Relaxed structures from a DFT study of HCOOH adsorbed on Mo(110) precovered with 2.3 acac per nm²

They can include metastable forms and reference structures, such as a clean host or a free molecule. Learned potentials proposed many of the starting structures, and made any amorphous part.

A slab (C21H30Mo100O10), relaxed in rev-vdW-DF2 with the first 50 atoms held:
161
Lattice="13.6343 0 0 -4.5448 12.8545 0 0 0 25" pbc="T T F"
Mo 0 0 6
Mo 2.727 0 6
Mo 5.454 0 6
Mo 8.181 0 6
Mo 10.907 0 6
Mo -0.909 2.571 6
Mo 1.818 2.571 6
Mo 4.545 2.571 6
Mo 7.272 2.571 6
Mo 9.998 2.571 6
Mo -1.818 5.142 6
Mo 0.909 5.142 6
Mo 3.636 5.142 6
Mo 6.363 5.142 6
Mo 9.089 5.142 6
Mo -2.727 7.713 6
Mo 0 7.713 6
Mo 2.727 7.713 6
Mo 5.454 7.713 6
Mo 8.181 7.713 6
Mo -3.636 10.284 6
Mo -0.909 10.284 6
Mo 1.818 10.284 6
Mo 4.545 10.284 6
Mo 7.272 10.284 6
Mo 0.909 1.286 8.226
Mo 3.636 1.286 8.226
Mo 6.363 1.286 8.226
Mo 9.089 1.286 8.226
Mo 11.816 1.286 8.226
Mo 0 3.856 8.226
Mo 2.727 3.856 8.226
Mo 5.454 3.856 8.226
Mo 8.181 3.856 8.226
Mo 10.907 3.856 8.226
Mo -0.909 6.427 8.226
Mo 1.818 6.427 8.226
Mo 4.545 6.427 8.226
Mo 7.272 6.427 8.226
Mo 9.999 6.427 8.226
Mo -1.818 8.998 8.226
Mo 0.909 8.998 8.226
Mo 3.636 8.998 8.226
Mo 6.363 8.998 8.226
Mo 9.089 8.998 8.226
Mo -2.727 11.569 8.226
Mo 0 11.569 8.226
Mo 2.727 11.569 8.226
Mo 5.454 11.569 8.226
Mo 8.181 11.569 8.226
Mo 2.732 0.035 10.425
Mo 5.476 0.004 10.448
Mo 7.271 2.556 10.446
Mo 0.901 5.141 10.38
Mo 6.339 5.108 10.418
Mo 3.621 5.172 10.413
Mo 5.451 7.717 10.426
Mo 8.19 7.685 10.45
Mo -0.9 10.3 10.433
Mo 1.845 10.286 10.404
Mo 4.535 10.267 10.403
Mo 8.204 0.013 10.497
Mo 10.896 0.014 10.495
Mo -0.883 2.54 10.468
Mo 1.805 2.572 10.49
Mo 4.525 2.586 10.454
Mo 10.013 2.579 10.463
Mo 11.812 5.135 10.465
Mo 9.095 5.156 10.47
Mo -2.726 7.736 10.485
Mo -0.02 7.719 10.498
Mo 2.7 7.732 10.483
Mo -3.625 10.282 10.464
Mo 7.284 10.282 10.47
Mo 9.081 12.836 10.476
Mo 0.003 11.604 12.55
Mo 3.652 1.228 12.613
Mo 6.343 1.375 12.623
Mo 5.446 3.838 12.551
Mo 10.959 3.842 12.573
Mo -0.027 3.917 12.638
Mo 4.517 6.377 12.576
Mo 7.127 6.442 12.614
Mo 3.625 8.947 12.62
Mo 6.259 8.984 12.567
Mo 8.168 11.484 12.627
Mo -2.617 11.553 12.631
Mo 2.776 11.596 12.646
Mo 0.896 1.193 12.659
Mo 11.82 1.272 12.733
Mo 9.088 1.404 12.71
Mo 2.676 3.874 12.697
Mo 8.16 3.916 12.668
Mo -0.863 6.429 12.671
Mo 1.818 6.384 12.65
Mo 10.014 6.423 12.67
Mo 9 8.887 12.657
Mo -1.79 9.052 12.726
Mo 0.89 9.166 12.693
Mo 5.481 11.455 12.658
O 9.909 4.837 14.118
O 10.316 0.906 14.33
O 7.603 1.042 14.252
O 2.387 1.441 14.254
O 9.164 7.468 14.31
O -1.558 7.692 14.296
O 2.337 8.861 14.286
O 8.933 10.347 14.289
O -0.305 1.575 14.351
C 0.718 7.134 14.543
C -3.324 10.268 14.455
C 2.479 2.799 14.646
C 2.143 7.491 14.607
C -0.278 8.283 14.564
C 2.974 12.537 14.649
C -0.164 2.933 14.687
C 1.185 3.496 14.72
C 8.686 4.463 14.739
C 7.905 6.969 14.681
C 4.266 11.847 14.723
C 5.619 12.407 14.695
C 7.733 5.553 14.839
O -2.792 11.566 14.86
H 0.425 6.329 15.242
H 7.016 8.893 15.175
H -3.058 9.516 15.214
H -3.522 12.149 15.172
H 1.227 4.415 15.314
H 4.217 10.906 15.283
H 6.82 5.278 15.377
H 11.496 3.015 15.539
H 1.01 12.72 15.527
H 4.409 2.522 15.557
H 9.396 2.623 15.64
H 4.058 7.189 15.562
C 7.164 7.893 15.62
H 7.587 12.33 15.58
C 3.436 2.973 15.805
C -1.127 3.374 15.764
C 2.987 7.052 15.777
H -0.936 9.967 15.8
C 6.558 12.022 15.814
C 2.006 12.328 15.788
C 8.806 3.511 15.898
H -1.159 4.469 15.854
H 6.184 7.478 15.889
C -0.292 9.079 15.856
H 3.603 4.037 16.024
H 2.815 5.994 16.013
H 6.547 10.94 15.995
H 1.909 11.256 16.007
H 0.726 9.418 16.09
H 7.801 3.165 16.183
H 7.757 8.033 16.545
H 3.04 2.483 16.715
H -0.82 2.947 16.738
H 2.732 7.654 16.671
H -0.644 8.431 16.681
H 6.252 12.54 16.743
H 2.362 12.841 16.701
H 9.262 4.017 16.769

A slab (C21H30Mo100O10), relaxed in rev-vdW-DF2 with the first 50 atoms held:
161
Lattice="13.6343 0 0 -4.5448 12.8545 0 0 0 25" pbc="T T F"
Mo 0 0 6
Mo 2.727 0 6
Mo 5.454 0 6
Mo 8.181 0 6
Mo 10.907 0 6
Mo -0.909 2.571 6
Mo 1.818 2.571 6
Mo 4.545 2.571 6
Mo 7.272 2.571 6
Mo 9.998 2.571 6
Mo -1.818 5.142 6
Mo 0.909 5.142 6
Mo 3.636 5.142 6
Mo 6.363 5.142 6
Mo 9.089 5.142 6
Mo -2.727 7.713 6
Mo 0 7.713 6
Mo 2.727 7.713 6
Mo 5.454 7.713 6
Mo 8.181 7.713 6
Mo -3.636 10.284 6
Mo -0.909 10.284 6
Mo 1.818 10.284 6
Mo 4.545 10.284 6
Mo 7.272 10.284 6
Mo 0.909 1.286 8.226
Mo 3.636 1.286 8.226
Mo 6.363 1.286 8.226
Mo 9.089 1.286 8.226
Mo 11.816 1.286 8.226
Mo 0 3.856 8.226
Mo 2.727 3.856 8.226
Mo 5.454 3.856 8.226
Mo 8.181 3.856 8.226
Mo 10.907 3.856 8.226
Mo -0.909 6.427 8.226
Mo 1.818 6.427 8.226
Mo 4.545 6.427 8.226
Mo 7.272 6.427 8.226
Mo 9.999 6.427 8.226
Mo -1.818 8.998 8.226
Mo 0.909 8.998 8.226
Mo 3.636 8.998 8.226
Mo 6.363 8.998 8.226
Mo 9.089 8.998 8.226
Mo -2.727 11.569 8.226
Mo 0 11.569 8.226
Mo 2.727 11.569 8.226
Mo 5.454 11.569 8.226
Mo 8.181 11.569 8.226
Mo 2.726 0.006 10.377
Mo 1.842 2.573 10.418
Mo 7.268 2.575 10.412
Mo -1.811 5.149 10.404
Mo 0.884 5.128 10.425
Mo 3.641 5.149 10.444
Mo -0.926 10.268 10.446
Mo 4.547 10.269 10.43
Mo 3.632 12.838 10.431
Mo 0.001 -0.001 10.471
Mo 5.446 0.009 10.479
Mo 10.908 0.013 10.467
Mo -0.903 2.58 10.467
Mo 4.566 2.568 10.482
Mo 10 2.575 10.474
Mo 6.363 5.132 10.453
Mo 9.09 5.161 10.48
Mo -2.701 7.702 10.461
Mo 0.01 7.729 10.507
Mo 2.71 7.729 10.491
Mo 5.452 7.695 10.46
Mo 8.171 7.715 10.473
Mo 1.812 10.292 10.456
Mo 7.237 10.282 10.454
Mo 9.977 10.278 10.473
Mo 6.455 1.347 12.626
Mo 9.104 1.394 12.603
Mo 2.674 3.846 12.573
Mo 0.008 3.876 12.557
Mo 8.154 3.909 12.645
Mo 1.855 6.319 12.636
Mo 4.602 6.336 12.596
Mo 10.027 6.459 12.605
Mo 3.582 8.933 12.636
Mo -1.792 9.047 12.622
Mo 9.149 9.059 12.569
Mo 8.092 11.543 12.598
Mo 2.772 11.625 12.565
Mo 0.894 1.226 12.666
Mo 11.823 1.217 12.683
Mo 3.561 1.301 12.661
Mo 5.356 3.824 12.659
Mo 10.972 3.952 12.67
Mo -0.89 6.398 12.702
Mo 7.276 6.451 12.697
Mo 6.262 8.998 12.652
Mo 0.909 9.096 12.723
Mo -2.666 11.579 12.662
Mo -0.039 11.642 12.674
Mo 5.343 11.56 12.686
O 10.495 2.295 14.042
O 2.181 12.738 14.218
O 5.594 2.388 14.273
O 8.635 6.517 14.325
O -0.546 8.623 14.258
O 2.218 8.596 14.319
O 8.843 10.434 14.273
O 7.656 12.826 14.309
C 9.203 2.769 14.516
C 9.337 4.243 14.464
C 13.399 0.619 14.609
C 8.226 5.199 14.617
C 5.286 9.97 14.557
C -3.59 11.091 14.64
C -3.581 12.588 14.586
C 4.387 0.284 14.709
C 4.397 1.751 14.669
C 2.09 7.238 14.677
C -0.553 7.278 14.719
O 5.393 11.298 14.702
C 0.955 12.187 14.652
H 10.357 4.629 14.763
C 0.768 6.672 14.822
O 6.496 9.23 14.858
H 7.265 9.862 14.977
H 4.46 9.499 15.118
H 1.746 0.125 15.245
H 4.181 6.968 15.219
H -0.979 12.761 15.324
H 0.769 5.723 15.367
H 3.533 3.544 15.496
H 8.84 0.917 15.571
C 3.17 6.794 15.638
H -2.543 7.286 15.587
H 1.946 10.546 15.64
C 8.723 2.002 15.724
H 12.416 2.225 15.668
H 6.517 5.93 15.692
H -2.858 9.377 15.718
C -0.363 1.547 15.801
C 3.708 2.496 15.787
H 6.754 4.171 15.829
C 7.274 5.137 15.789
C 1.132 11.258 15.831
H 0.544 2.157 15.919
H 7.656 2.196 15.898
H 3.078 5.726 15.874
C -1.51 7.025 15.861
C -2.969 10.459 15.86
H 2.74 2.042 16.037
H 0.219 10.669 16.007
H -1.494 5.957 16.125
H -1.975 10.877 16.069
H 9.299 2.296 16.62
H 3.097 7.373 16.579
H 13.113 0.959 16.724
H 4.341 2.488 16.696
H 7.821 5.292 16.737
H -3.614 10.632 16.743
H 1.366 11.837 16.743
H -1.218 7.606 16.756

A slab (C21H30Mo100O10), relaxed in rev-vdW-DF2 with the first 50 atoms held:
161
Lattice="13.6343 0 0 -4.5448 12.8545 0 0 0 25" pbc="T T F"
Mo 0 0 6
Mo 2.727 0 6
Mo 5.454 0 6
Mo 8.181 0 6
Mo 10.907 0 6
Mo -0.909 2.571 6
Mo 1.818 2.571 6
Mo 4.545 2.571 6
Mo 7.272 2.571 6
Mo 9.998 2.571 6
Mo -1.818 5.142 6
Mo 0.909 5.142 6
Mo 3.636 5.142 6
Mo 6.363 5.142 6
Mo 9.089 5.142 6
Mo -2.727 7.713 6
Mo 0 7.713 6
Mo 2.727 7.713 6
Mo 5.454 7.713 6
Mo 8.181 7.713 6
Mo -3.636 10.284 6
Mo -0.909 10.284 6
Mo 1.818 10.284 6
Mo 4.545 10.284 6
Mo 7.272 10.284 6
Mo 0.909 1.286 8.226
Mo 3.636 1.286 8.226
Mo 6.363 1.286 8.226
Mo 9.089 1.286 8.226
Mo 11.816 1.286 8.226
Mo 0 3.856 8.226
Mo 2.727 3.856 8.226
Mo 5.454 3.856 8.226
Mo 8.181 3.856 8.226
Mo 10.907 3.856 8.226
Mo -0.909 6.427 8.226
Mo 1.818 6.427 8.226
Mo 4.545 6.427 8.226
Mo 7.272 6.427 8.226
Mo 9.999 6.427 8.226
Mo -1.818 8.998 8.226
Mo 0.909 8.998 8.226
Mo 3.636 8.998 8.226
Mo 6.363 8.998 8.226
Mo 9.089 8.998 8.226
Mo -2.727 11.569 8.226
Mo 0 11.569 8.226
Mo 2.727 11.569 8.226
Mo 5.454 11.569 8.226
Mo 8.181 11.569 8.226
Mo 2.732 0.035 10.425
Mo 5.476 0.004 10.449
Mo 7.271 2.555 10.446
Mo 0.901 5.141 10.38
Mo 6.339 5.108 10.419
Mo 3.621 5.172 10.413
Mo 5.45 7.717 10.427
Mo 8.19 7.685 10.45
Mo -0.901 10.3 10.434
Mo 1.845 10.287 10.404
Mo 4.535 10.267 10.403
Mo 8.205 0.013 10.497
Mo 10.897 0.014 10.495
Mo -0.883 2.54 10.468
Mo 1.805 2.572 10.489
Mo 4.525 2.586 10.454
Mo 10.013 2.579 10.463
Mo 11.813 5.135 10.465
Mo 9.095 5.155 10.47
Mo -2.726 7.736 10.485
Mo -0.02 7.719 10.498
Mo 2.699 7.732 10.483
Mo -3.625 10.282 10.464
Mo 7.284 10.282 10.47
Mo 9.081 12.836 10.476
Mo 0.003 11.603 12.55
Mo 3.652 1.229 12.613
Mo 6.342 1.375 12.622
Mo 5.446 3.837 12.55
Mo 10.96 3.842 12.572
Mo -0.026 3.917 12.638
Mo 1.818 6.384 12.649
Mo 4.517 6.377 12.576
Mo 7.126 6.441 12.614
Mo 3.625 8.948 12.62
Mo 6.259 8.984 12.567
Mo 8.168 11.484 12.628
Mo -2.617 11.553 12.631
Mo 2.778 11.595 12.648
Mo 0.896 1.193 12.659
Mo 11.819 1.27 12.733
Mo 9.089 1.405 12.712
Mo 2.677 3.873 12.696
Mo 8.16 3.915 12.668
Mo -0.863 6.43 12.671
Mo 10.014 6.422 12.669
Mo 9 8.887 12.657
Mo -1.79 9.053 12.726
Mo 0.89 9.167 12.695
Mo 5.482 11.455 12.657
O 9.91 4.835 14.116
O 7.603 1.036 14.249
O 10.317 0.908 14.332
O 2.387 1.439 14.255
O -0.306 1.577 14.35
O 9.163 7.466 14.309
O -1.556 7.693 14.296
O 2.339 8.858 14.287
O 8.933 10.345 14.289
C 0.719 7.132 14.544
C -3.323 10.267 14.455
C 2.481 2.797 14.645
C 2.144 7.488 14.606
C -0.276 8.282 14.564
C -0.162 2.934 14.687
C 1.187 3.495 14.72
C 8.687 4.461 14.738
C 7.904 6.967 14.682
C 4.27 11.846 14.726
C 5.622 12.407 14.694
C 2.977 12.534 14.652
C 7.733 5.551 14.839
O -2.794 11.565 14.86
H 0.425 6.327 15.242
H 7.015 8.891 15.177
H -3.057 9.515 15.215
H -3.525 12.145 15.174
H 1.231 4.414 15.313
H 4.223 10.905 15.285
H 6.821 5.275 15.377
H 11.496 3.025 15.534
H 1.013 12.717 15.53
H 4.41 2.517 15.556
H 9.403 2.624 15.64
H 4.061 7.179 15.556
C 7.164 7.891 15.622
H 7.593 12.327 15.575
C 3.437 2.969 15.805
C -1.125 3.377 15.763
C 2.989 7.047 15.774
H -0.933 9.965 15.803
C 6.563 12.023 15.812
C 2.01 12.328 15.792
C 8.808 3.509 15.898
H -1.153 4.473 15.854
H 6.184 7.477 15.893
C -0.289 9.077 15.857
H 3.605 4.032 16.025
H 2.813 5.99 16.012
H 6.549 10.941 15.996
H 1.915 11.257 16.018
H 0.729 9.416 16.089
H 7.804 3.159 16.18
H 7.758 8.031 16.545
H 3.041 2.478 16.713
H -0.824 2.946 16.737
H 2.741 7.652 16.668
H -0.64 8.428 16.682
H 6.26 12.543 16.74
H 2.366 12.848 16.702
H 9.26 4.016 16.77

A slab (C21H30Mo100O10), relaxed in rev-vdW-DF2 with the first 50 atoms held:
161
Lattice="13.6343 0 0 -4.5448 12.8545 0 0 0 25" pbc="T T F"
Mo 0 0 6
Mo 2.727 0 6
Mo 5.454 0 6
Mo 8.181 0 6
Mo 10.907 0 6
Mo -0.909 2.571 6
Mo 1.818 2.571 6
Mo 4.545 2.571 6
Mo 7.272 2.571 6
Mo 9.998 2.571 6
Mo -1.818 5.142 6
Mo 0.909 5.142 6
Mo 3.636 5.142 6
Mo 6.363 5.142 6
Mo 9.089 5.142 6
Mo -2.727 7.713 6
Mo 0 7.713 6
Mo 2.727 7.713 6
Mo 5.454 7.713 6
Mo 8.181 7.713 6
Mo -3.636 10.284 6
Mo -0.909 10.284 6
Mo 1.818 10.284 6
Mo 4.545 10.284 6
Mo 7.272 10.284 6
Mo 0.909 1.286 8.226
Mo 3.636 1.286 8.226
Mo 6.363 1.286 8.226
Mo 9.089 1.286 8.226
Mo 11.816 1.286 8.226
Mo 0 3.856 8.226
Mo 2.727 3.856 8.226
Mo 5.454 3.856 8.226
Mo 8.181 3.856 8.226
Mo 10.907 3.856 8.226
Mo -0.909 6.427 8.226
Mo 1.818 6.427 8.226
Mo 4.545 6.427 8.226
Mo 7.272 6.427 8.226
Mo 9.999 6.427 8.226
Mo -1.818 8.998 8.226
Mo 0.909 8.998 8.226
Mo 3.636 8.998 8.226
Mo 6.363 8.998 8.226
Mo 9.089 8.998 8.226
Mo -2.727 11.569 8.226
Mo 0 11.569 8.226
Mo 2.727 11.569 8.226
Mo 5.454 11.569 8.226
Mo 8.181 11.569 8.226
Mo 2.732 0.035 10.425
Mo 5.476 0.004 10.447
Mo 7.271 2.556 10.446
Mo 0.901 5.141 10.38
Mo 6.339 5.108 10.419
Mo 3.621 5.171 10.413
Mo 5.45 7.717 10.427
Mo 8.19 7.685 10.45
Mo -0.901 10.3 10.433
Mo 1.845 10.286 10.404
Mo 4.535 10.267 10.403
Mo 8.204 0.012 10.497
Mo 10.896 0.014 10.495
Mo -0.883 2.54 10.468
Mo 1.805 2.572 10.49
Mo 4.526 2.586 10.454
Mo 10.013 2.579 10.464
Mo 11.813 5.135 10.465
Mo 9.095 5.156 10.47
Mo -2.726 7.735 10.484
Mo -0.02 7.719 10.498
Mo 2.7 7.732 10.483
Mo -3.625 10.281 10.464
Mo 7.284 10.282 10.469
Mo 9.081 12.836 10.477
Mo 0.002 11.604 12.549
Mo 3.651 1.227 12.613
Mo 6.343 1.376 12.623
Mo 5.446 3.838 12.551
Mo 10.96 3.843 12.572
Mo -0.027 3.917 12.638
Mo 1.818 6.384 12.649
Mo 4.516 6.376 12.575
Mo 7.126 6.442 12.614
Mo 3.624 8.948 12.62
Mo 6.258 8.984 12.567
Mo 8.168 11.484 12.626
Mo -2.617 11.552 12.633
Mo 2.776 11.597 12.645
Mo 0.895 1.192 12.659
Mo 11.819 1.271 12.734
Mo 9.088 1.404 12.71
Mo 2.676 3.873 12.696
Mo 8.161 3.916 12.667
Mo -0.863 6.429 12.669
Mo 10.014 6.422 12.669
Mo 9.001 8.889 12.656
Mo -1.786 9.053 12.728
Mo 0.891 9.166 12.693
Mo 5.481 11.455 12.659
O 9.911 4.837 14.118
O 10.316 0.909 14.331
O 7.602 1.042 14.252
O 2.387 1.438 14.254
O 9.163 7.468 14.307
O -1.56 7.691 14.295
O 2.337 8.86 14.288
O 8.932 10.345 14.29
O -0.307 1.575 14.351
C 0.717 7.133 14.542
C -3.325 10.271 14.455
C 2.481 2.796 14.645
C 2.142 7.49 14.607
C -0.281 8.281 14.563
C 2.975 12.538 14.649
C -0.162 2.933 14.688
C 1.187 3.494 14.721
C 8.689 4.463 14.738
C 7.905 6.969 14.681
C 4.268 11.848 14.724
C 5.621 12.408 14.695
C 7.735 5.553 14.841
O -2.797 11.569 14.862
H 0.423 6.327 15.24
H 7.013 8.893 15.169
H -3.056 9.518 15.213
H -3.529 12.15 15.172
H 1.231 4.413 15.313
H 4.218 10.907 15.284
H 6.822 5.277 15.379
H 11.496 3.022 15.537
H 1.01 12.72 15.528
H 4.41 2.512 15.554
H 9.396 2.62 15.636
H 4.057 7.176 15.557
C 7.161 7.894 15.617
H 7.593 12.321 15.572
C 3.439 2.968 15.804
C -1.125 3.376 15.764
C 2.986 7.048 15.776
H -0.94 9.962 15.805
C 6.561 12.025 15.813
C 2.007 12.328 15.788
C 8.808 3.509 15.896
H -1.153 4.472 15.855
H 6.181 7.479 15.886
C -0.295 9.074 15.858
H 3.61 4.031 16.021
H 2.806 5.992 16.015
H 6.539 10.944 16.003
H 1.912 11.257 16.01
H 0.722 9.412 16.093
H 7.803 3.165 16.182
H 7.752 8.037 16.543
H 3.042 2.48 16.714
H -0.822 2.946 16.738
H 2.739 7.655 16.668
H -0.649 8.423 16.68
H 6.263 12.555 16.737
H 2.364 12.846 16.699
H 9.268 4.013 16.767
